Within r2SCAN meta-GGA, Sc4Ir5Ga (P4/mmm) is found to have a rigidity modulus of 77.3 GPa, an E-modulus of 204 GPa, a Poisson's ratio (μ) of 0.32, a calculated density of 12.6 g/cm³, a K of 191 GPa and an elastic anisotropy (universal index) of 0.55.
Y2CoRuZn (Imm2) was studied in r2SCAN meta-GGA, where its rigidity modulus equals 32.0 GPa, its E-modulus equals 86.3 GPa, its Poisson's ratio (μ) equals 0.35, its calculated density equals 6.93 g/cm³, its K equals 94.5 GPa and its elastic anisotropy (universal index) equals 0.37.
ordered Rh2ZnSn0.5Si0.5 (P4/mmm) was studied in r2SCAN meta-GGA, where its rigidity modulus equals 81.1 GPa, its E-modulus equals 215 GPa, its Poisson's ratio (μ) equals 0.33, its calculated density equals 10.3 g/cm³, its K equals 207 GPa and its elastic anisotropy (universal index) equals 0.57.
CaAs (P63/mmc) was studied in r2SCAN+rVV10, where its rigidity modulus equals 34.8 GPa, its E-modulus equals 85.8 GPa, its Poisson's ratio (μ) equals 0.23, its calculated density equals 3.71 g/cm³, its K equals 53.9 GPa and its elastic anisotropy (universal index) equals 0.14.